First-principles data

formula	symmetry	method	result
Rb2Mn2C12O12·2H2O	P21/c	r2SCAN+rVV10	nearest-neighbour H–O distance 0.97 Å; nearest-neighbour C–O distance 1.24 Å; smallest carbon–carbon separation d_min 1.40 Å; nearest-neighbour Mn–O distance 2.07 Å; nearest-neighbour Rb–O distance 2.76 Å
Mg2MnRh5B2	P4/mbm	r2SCAN	nearest-neighbour Rh–B distance 2.13 Å; nearest-neighbour Mn–Rh distance 2.60 Å; nearest-neighbour Mg–B distance 2.62 Å
OsHgBaO6	C2	r2SCAN	nearest-neighbour Os–O distance 1.77 Å; nearest-neighbour Hg–O distance 1.99 Å; nearest-neighbour Ba–O distance 2.54 Å
Fe3CoBi4O12	P1	r2SCAN+U	nearest-neighbour Co–O distance 1.75 Å; nearest-neighbour Fe–O distance 1.84 Å; nearest-neighbour Bi–O distance 2.17 Å
C11H9ClN2	P-1	r2SCAN+rVV10	nearest-neighbour H–N distance 1.03 Å; nearest-neighbour C–H distance 1.08 Å; nearest-neighbour C–N distance 1.34 Å; smallest carbon–carbon separation d_min 1.38 Å; nearest-neighbour C–Cl distance 1.74 Å
PdIn3	Pnma	r2SCAN	nearest-neighbour Pd–In distance 2.78 Å
Au2Pt7Y3	R-3m	r2SCAN	smallest platinum–platinum separation d_min 2.65 Å; nearest-neighbour Pt–Au distance 2.78 Å; nearest-neighbour Y–Pt distance 3.05 Å; nearest-neighbour Y–Au distance 3.13 Å
Bi2Ra3O6	I4/mmm	r2SCAN	nearest-neighbour Bi–O distance 2.09 Å; nearest-neighbour Ra–O distance 2.65 Å